Crystal & Symmetry & Case & Functional & Remark & Result \\
\hline
PdPt & Fd-3m & - & LAK & doubtful & density of states N(E) averaged over approximately E$_{F}$ ± 0.4 eV 1.444 states/eV per atom \\
NbSi$_{5}$C$_{3}$Ge$_{3}$ & P3m1 & - & DFT-r2SCAN & - & density of states N(E) averaged over approximately E$_{F}$ ± 0.4 eV 0.257 states/eV per atom \\
Ti$_{5}$Sn$_{3}$ & P6$_{3}$/mcm & biaxial ε$_{∥}$ = -1.2%, (0001) plane & DFT-PBE & - & density of states N(E) averaged over approximately E$_{F}$ ± 0.4 eV 0.956 states/eV per atom; strain-induced change in total energy 5.303 meV atom⁻¹; average of the two in-plane principal stresses (tension taken as positive) -3.479 GPa \\
VAsCl & Amm2 & biaxial ε$_{∥}$ = -4.5%, (100) plane & r2SCAN+rVV10 & - & density of states N(E) averaged over approximately E$_{F}$ ± 0.4 eV 0.431 states/eV per atom; electron spin polarization in an energy window around E$_{F}$ 20.88 % \\